* Sc<sub>4</sub>Ir<sub>2</sub>Si, film, in (0001) orientation,, about 15 Å thick (on the ordered crystal's own axes), with Y for the outermost Sc: r2SCAN density of states N(E) averaged over approximately E<sub>F</sub> ± 0.2 eV 0.473 states/eV per atom
* NiSbTe (space group P2<sub>1</sub>3): PBEsol frequency of the lowest Γ-point optical mode (negative values denote imaginary frequencies) 72.23 cm^-1
* monoclinic germania (space group P2<sub>1</sub>/c): HSE06 calculated direct gap E<sub>g</sub>,dir 4.152 eV [expt.: GeO2 (rutile, P42/mnm): band gap 4.68 eV]
* Zr<sub>3</sub>ZnO (space group Cmcm), (110) slab, 6.5 Å film: PBEsol WF 3.54 eV
* Ba<sub>2</sub>TlNbO<sub>6</sub> (space group R-3), rubidium at the barium position, 1 in 8: r2SCAN largest atomic spin magnetic moment 0.053 Bohr magnetons
* ZrSe5 (space group Cmcm): r2SCAN+D3(BJ) E<sub>form</sub> -0.79 eV atom⁻¹
* potassium iodate (KIO<sub>3</sub>) (space group R3): HSE06 calculated maximum bandgap in the neighbourhood of the Fermi energy 4.155 eV, calculated electronic gap between occupied and empty levels 4.155 eV [expt.: KIO3 (P1): optical gap 4.02 eV (single crystal, 298 K, optical absorption edge)]
* nickel monosulfide (NiS) (space group P4<sub>2</sub>/mmc): PBEsol density of states N(E) averaged over approximately E<sub>F</sub> ± 0.4 eV 0.598 states/eV per atom
* BaPtAl<sub>6</sub> (space group P4/mmm), neutral platinum vacancy, 32-atom cell: mBEEF density of states N(E) averaged over approximately E<sub>F</sub> ± 0.4 eV 0.290 states/eV per atom
* BaTi<sub>4</sub>S<sub>8</sub> (space group R-3m), neutral titanium vacancy (site 1 of 2), 26-atom cell, from the pure elements: MACE-MPA-0 (machine-learned potential) energy of formation 5.37 eV
* Ti<sub>2</sub>NbAl<sub>9</sub> (space group I4/mmm), neutral aluminum on the niobium site, 48-atom cell: PBEsol density of states N(E) averaged over approximately E<sub>F</sub> ± 0.4 eV 0.332 states/eV per atom
* HfZr<sub>3</sub>S<sub>6</sub>Se<sub>2</sub> (space group P2/m), tantalum at the zirconium position (site 3 of 3), 1 in 6: HSE06+D3(BJ) calculated electronic gap between occupied and empty levels 0.000 eV
* HfZr2Co (space group Cmc21): HSE12s volume 19.9 Å^3/atom
* Mg<sub>2</sub>Y<sub>3</sub>Al (space group P-3m1), cadmium at the magnesium position, 1 in 12: optB88-vdW density of states N(E) averaged over approximately E<sub>F</sub> ± 0.4 eV 0.864 states/eV per atom
* In4P2AsSb (space group I-4), Se substituting for P (site 1 of 2), 1 in 10: r2SCAN+D3(BJ) (remark: doubtful) energy of substitution -0.11 eV
* MgZn<sub>7</sub>S<sub>4</sub>Se<sub>4</sub> (space group P1), neutral native selenium interstitial, 32-atom cell, from the pure elements: SevenNet-l3i5+D3(BJ) (machine-learned potential) energy of formation 1.60 eV